First-principles data

Within B3LYP-D4/C-PCM with no outer waters, the neutral complex [Co(H$_{2}$PO$_{4}$)$_{2}$(H$_{2}$O)$_{4}$] in water (octahedral, quartet, ligand bound by 2 phosphoryl O, protonated at phosphoryl O ×4; ligand, in any protonation state: phosphate) is found to have an O–H bond length for the most positively charged H of 0.973 Å, an E$_{ZPE}$ of 465.7 kJ/mol and a ligancy of Co of 6.

[ZrCl$_{2}$(OH)$_{3}$(H$_{2}$O)]⁻(aq) (octahedral structure, 2S + 1 = 1) was studied in B3LYP-D4/C-PCM with no outer waters, where its O–H bond length for the most positively charged H equals 0.971 Å, its E$_{ZPE}$ equals 162.9 kJ/mol and its ligancy of Zr equals 6.

the neutral complex [VF$_{2}$(H$_{2}$O)$_{4}$] in water (octahedral coordination, spin quartet) was studied in B3LYP-D4/C-PCM with no outer waters, where its O–H bond length for the most positively charged H equals 0.970 Å, its E$_{ZPE}$ equals 260.4 kJ/mol and its ligancy of V equals 6.

the [La(H$_{2}$PO$_{4}$)(H$_{2}$O)$_{8}$]²⁺ complex in water (tricapped trigonal prismatic, singlet, ligand bound by 1 phosphoryl O, protonated at phosphoryl O ×2; ligand, in any protonation state: phosphate) was studied in B3LYP-D4/C-PCM with no outer waters, where its O–H bond length for the most positively charged H equals 0.973 Å, its E$_{ZPE}$ equals 601.6 kJ/mol and its ligancy of La equals 9.

Within B3LYP-D4/C-PCM with no outer waters, the [Pb(H$_{2}$O)$_{6}$]²⁺ complex in water (distorted pentagonal pyramidal, singlet) is found to have an O–H bond length for the most positively charged H of 0.972 Å, an E$_{ZPE}$ of 370.8 kJ/mol and a ligancy of Pb of 6.

Within B3LYP-D4/C-PCM with no outer waters, the monocation [VCl(OH)(H$_{2}$O)$_{4}$]⁺ in water solution (octahedrally coordinated, triplet spin state) is found to have an O–H bond length for the most positively charged H of 0.972 Å, an E$_{ZPE}$ of 297.3 kJ/mol and a ligancy of V of 6.

Within B3LYP-D4/C-PCM with no outer waters, the monocation [In(C$_{4}$H$_{5}$NO$_{4}$)(H$_{2}$O)$_{4}$]⁺ in water solution (capped trigonal prismatic, singlet, ligand bound by 1 amine N and 2 carboxyl O; ligand, in any protonation state: iminodiacetate) is found to have an O–H bond length for the most positively charged H of 0.973 Å, an E$_{ZPE}$ of 526.2 kJ/mol and a ligancy of In of 7.

Within B3LYP-D4/C-PCM with no outer waters, the neutral complex [WO$_{2}$(C$_{6}$H$_{5}$O)(OH)(H$_{2}$O)$_{2}$] in water (distorted octahedral, singlet, ligand bound by 1 phenolic O; ligand, in any protonation state: phenolate) is found to have an O–H bond length for the most positively charged H of 0.971 Å, an E$_{ZPE}$ of 429.3 kJ/mol and a ligancy of W of 6.

Within B3LYP-D4/C-PCM with no outer waters, the monocation [Ni(CH$_{3}$S)(H$_{2}$O)$_{5}$]⁺ in water solution (octahedral, triplet, ligand bound by 1 thiol S; ligand, in any protonation state: methanethiolate) is found to have an O–H bond length for the most positively charged H of 0.971 Å, an E$_{ZPE}$ of 423.8 kJ/mol and a ligancy of Ni of 6.

aqueous [Cu(NO2)(H2O)5]⁺ (octahedral, doublet, ligand bound by 1 N; ligand, in any protonation state: nitrite) was studied in B3LYP-D4/C-PCM with no outer waters, where its O–H bond length for the most positively charged H equals 0.972 Å, its E$_{ZPE}$ equals 349.9 kJ/mol and its ligancy of Cu equals 6.

Within B3LYP-D4/C-PCM with no outer waters, [NbO(OH)3(H2O)2](aq) (distorted octahedral structure, 2S + 1 = 1) is found to have an O–H bond length for the most positively charged H of 0.971 Å, an E$_{ZPE}$ of 235.9 kJ/mol and a ligancy of Nb of 6.

[Ni(NO$_{3}$)$_{3}$(H$_{2}$O)$_{3}$]⁻(aq) (octahedral, triplet, ligand bound by 3 O; ligand, in any protonation state: nitrate) was studied in B3LYP-D4/C-PCM with no outer waters, where its O–H bond length for the most positively charged H equals 0.971 Å, its E$_{ZPE}$ equals 325.1 kJ/mol and its ligancy of Ni equals 6.

the [Sc(C$_{5}$H$_{7}$O$_{2}$)(H$_{2}$O)$_{5}$]²⁺ complex in water (capped trigonal prismatic, singlet, ligand bound by 2 carbonyl O; ligand, in any protonation state: acetylacetonate) was studied in B3LYP-D4/C-PCM with no outer waters, where its O–H bond length for the most positively charged H equals 0.971 Å, its E$_{ZPE}$ equals 615.5 kJ/mol and its ligancy of Sc equals 7.

solution-phase [Zr(H$_{2}$O)$_{8}$]⁴⁺ in H2O (square antiprism, S = 0) was studied in B3LYP-D4/C-PCM with no outer waters, where its O–H bond length for the most positively charged H equals 0.972 Å, its E$_{ZPE}$ equals 519.2 kJ/mol, its harmonic ν$_{s}$(Zr–L) equals 445 cm-1 and its ligancy of Zr equals 8.

the monocation [Cu(C$_{3}$H$_{5}$O$_{3}$)(H$_{2}$O)$_{4}$]⁺ in water solution (octahedral, doublet, ligand bound by 1 alcohol OH and 1 carboxyl O, protonated at coordinated alcohol O; ligand, in any protonation state: L-lactate) was studied in B3LYP-D4/C-PCM with no outer waters, where its O–H bond length for the most positively charged H equals 0.973 Å, its E$_{ZPE}$ equals 476.7 kJ/mol and its ligancy of Cu equals 6.

[SiO$_{2}$(C$_{6}$H$_{4}$NO$_{2}$)(OH)]2− in water (distorted tetrahedral, singlet, ligand bound by 1 ring N; ligand, in any protonation state: picolinate) was studied in B3LYP-D4/C-PCM with no outer waters, where its O–H bond length for the most positively charged H equals 0.982 Å, its E$_{ZPE}$ equals 302.0 kJ/mol and its ligancy of Si equals 4.

Within B3LYP-D4/C-PCM with no outer waters, the neutral complex [Cu(C$_{2}$H$_{4}$NO$_{2}$)$_{2}$(H$_{2}$O)] in water (square pyramidal, doublet, ligand bound by 2 amine N and 2 carboxyl O; ligand, in any protonation state: glycinate) is found to have an O–H bond length for the most positively charged H of 0.970 Å, an E$_{ZPE}$ of 431.0 kJ/mol and a ligancy of Cu of 5.

Within B3LYP-D4/C-PCM with no outer waters, the neutral complex [Pt(OH)$_{4}$(H$_{2}$O)$_{2}$] in water (octahedral structure, 2S + 1 = 1) is found to have an O–H bond length for the most positively charged H of 0.976 Å, an E$_{ZPE}$ of 275.7 kJ/mol and a ligancy of Pt of 6.

Within B3LYP-D4/C-PCM with no outer waters, aqueous [SbF2(OH)4]⁻ (octahedral, singlet) is found to have an O–H bond length for the most positively charged H of 0.972 Å, an E$_{ZPE}$ of 148.1 kJ/mol and a ligancy of Sb of 6.

the [Fe(C$_{3}$H$_{4}$N$_{2}$)(H$_{2}$O)$_{5}$]²⁺ complex in water (octahedral, quintet, ligand bound by 1 ring N, protonated at ring N; ligand, in any protonation state: pyrazole) was studied in B3LYP-D4/C-PCM with no outer waters, where its O–H bond length for the most positively charged H equals 0.971 Å, its E$_{ZPE}$ equals 510.3 kJ/mol and its ligancy of Fe equals 6.

the neutral complex [Mn(HPO$_{4}$)(H$_{2}$O)$_{5}$] in water (octahedral, sextet, ligand bound by 1 phosphoryl O, protonated at phosphoryl O; ligand, in any protonation state: phosphate) was studied in B3LYP-D4/C-PCM with no outer waters, where its O–H bond length for the most positively charged H equals 0.971 Å, its E$_{ZPE}$ equals 389.3 kJ/mol and its ligancy of Mn equals 6.

the neutral complex [Zn(CH$_{2}$N$_{5}$)(OH)(H$_{2}$O)$_{2}$] in water (distorted tetrahedral, singlet, ligand bound by 1 ring N; ligand, in any protonation state: 5-aminotetrazolate) was studied in B3LYP-D4/C-PCM with no outer waters, where its O–H bond length for the most positively charged H equals 0.972 Å, its E$_{ZPE}$ equals 301.4 kJ/mol and its ligancy of Zn equals 4.

Within B3LYP-D4/C-PCM with no outer waters, the [Al(HSO$_{4}$)(H$_{2}$O)$_{5}$]²⁺ complex in water (octahedral, singlet, ligand bound by 1 sulfuryl O, protonated at sulfuryl O; ligand, in any protonation state: sulfate) is found to have an O–H bond length for the most positively charged H of 0.973 Å, an E$_{ZPE}$ of 414.8 kJ/mol and a ligancy of Al of 6.

Within B3LYP-D4/C-PCM with no outer waters, the monocation [Cu(NO$_{3}$)(H$_{2}$O)$_{5}$]⁺ in water solution (octahedral, doublet, ligand bound by 1 O; ligand, in any protonation state: nitrate) is found to have an O–H bond length for the most positively charged H of 0.972 Å, an E$_{ZPE}$ of 362.8 kJ/mol and a ligancy of Cu of 6.

the [Fe(C$_{2}$H$_{3}$N$_{3}$)(H$_{2}$O)$_{5}$]²⁺ complex in water (octahedral, quintet, ligand bound by 1 ring N, protonated at ring N; ligand, in any protonation state: 1,2,4-triazole) was studied in B3LYP-D4/C-PCM with no outer waters, where its O–H bond length for the most positively charged H equals 0.971 Å, its E$_{ZPE}$ equals 478.5 kJ/mol and its ligancy of Fe equals 6.

Within B3LYP-D4/C-PCM with no outer waters, the monocation [Cu(N$_{2}$H$_{4}$)(H$_{2}$O)$_{2}$]⁺ in water solution (T-shaped, singlet, ligand bound by 1 amine N; ligand, in any protonation state: hydrazine) is found to have an O–H bond length for the most positively charged H of 0.972 Å, an E$_{ZPE}$ of 276.6 kJ/mol and a ligancy of Cu of 3.

the monocation [CoF(OH)(H$_{2}$O)$_{4}$]⁺ in water solution (octahedral structure, 2S + 1 = 1) was studied in B3LYP-D4/C-PCM with no outer waters, where its O–H bond length for the most positively charged H equals 0.974 Å, its E$_{ZPE}$ equals 310.6 kJ/mol and its ligancy of Co equals 6.

[PtCl2(OH)(H2O)]⁻(aq) (S = 0 state in square-planar geometry) was studied in B3LYP-D4/C-PCM with no outer waters, where its O–H bond length for the most positively charged H equals 0.974 Å, its E$_{ZPE}$ equals 106.6 kJ/mol and its ligancy of Pt equals 4.

the [Ga(H$_{2}$PO$_{4}$)(H$_{2}$O)$_{5}$]²⁺ complex in water (octahedral, singlet, ligand bound by 1 phosphoryl O, protonated at phosphoryl O ×2; ligand, in any protonation state: phosphate) was studied in B3LYP-D4/C-PCM with no outer waters, where its O–H bond length for the most positively charged H equals 0.974 Å, its E$_{ZPE}$ equals 433.7 kJ/mol and its ligancy of Ga equals 6.

the monocation [In(C$_{2}$H$_{3}$O$_{2}$)(OH)(H$_{2}$O)$_{4}$]⁺ in water solution (octahedral, singlet, ligand bound by 1 carboxyl O; ligand, in any protonation state: acetate) was studied in B3LYP-D4/C-PCM with no outer waters, where its O–H bond length for the most positively charged H equals 0.973 Å, its E$_{ZPE}$ equals 423.1 kJ/mol and its ligancy of In equals 6.

aqueous C2H7O7P2⁻ (singlet, closed by a hydrogen bond from an acidic OH to another of its oxygens, protonated at alcohol O and phosphoryl O ×3; ligand, in any protonation state: 1-hydroxyethane-1,1-diphosphonate) was studied in B3LYP-D4/C-PCM with no outer waters, where its O–H bond length for the most positively charged H equals 0.973 Å and its E$_{ZPE}$ equals 307.2 kJ/mol.

Within B3LYP-D4/C-PCM with no outer waters, the neutral complex [WO$_{2}$(H$_{3}$SiO$_{4}$)(OH)(H$_{2}$O)$_{2}$] in water (distorted octahedral, singlet, ligand bound by 1 O, protonated at O ×3; ligand, in any protonation state: silicate) is found to have an O–H bond length for the most positively charged H of 0.971 Å, an E$_{ZPE}$ of 306.7 kJ/mol and a ligancy of W of 6.